Simulation summary

| Compound | Symmetry | System | Theory | Remark | Surface energy [J/m²] |
|---|---|---|---|---|---|
| GaAlPSb | R3m | (11-20) surface, 8.3 Å film | DFT (PBEsol) | doubtful: it includes the strain energy of another functional's geometry | 0.6 |
| Mn(001) | Fm-3m | 13.8-Å-thick slab | DFT (PBEsol) | doubtful | 3.8 |